Computed values

At the DFT-HSE06 level, nitrogen replacing a dangling-bond silicon atom back-bonded to three silicon atoms close to the Si(001)–Al$_2$O$_3$ interface (0.6 Å into the silicon from its lower (001) interface with Al$_2$O$_3$ (interface 2)) (remark: one site in one model; shallow levels aren't counted) shows an equilibrium charge state for any Fermi level position in the Si gap of 0.00 e.

According to DFT-r2SCAN, O_i close to the Si(110)–SiO$_2$ boundary (7.9 Å into the Si from interface 1, bonded to 2 Si at charge 0) (remark: one site in one model; shallow levels aren't counted) has an equilibrium charge state for any Fermi level position in the Si gap of 0.00 e.

At the HISS level, an N dangling bond (back-bonded to two Si atoms) with added F near the Si$_3$N$_4$/Si(001) interface (at a depth of 0.6 Å in amorphous Si$_3$N$_4$ from interface 2) (remark: one site in one model; shallow levels aren't counted; a lower structure may be missing) shows an equilibrium charge state for any Fermi level position in the Si gap of 0.00 e.

At the DFT-r2SCAN level, an N dangling bond (back-bonded to two Si atoms) with added H near the Si$_4$O$_5$N$_2$/Si(001) interface (at a depth of 3.7 Å in amorphous Si$_4$O$_5$N$_2$ from interface 2) (remark: one site in one model; shallow levels aren't counted; a lower structure may be missing) shows an equilibrium charge state for any Fermi level position in the Si gap of 0.00 e.

According to DFT-r2SCAN, interstitial O near the interface of HfO$_2$/SiO$_2$ on Si(001) (1.4 Å into the amorphous SiO2 from interface 1, the upper (001) face of Si against SiO2, bonded to 2 Si at charge 0) (remark: one site in one model; shallow levels aren't counted; the defect moves or rebonds away from this site) has an equilibrium charge state for any Fermi level position in the Si gap of 0.00 e.